Computed values

| crystal | symmetry | theory | wavenumber of the lowest optical phonon at the Γ point [cm-1] |
|---|---|---|---|
| triclinic FeVO4 | P-1 | r2SCAN+U | 72 |
| Bi2FeGaO6 | Pc | r2SCAN+U | 53 |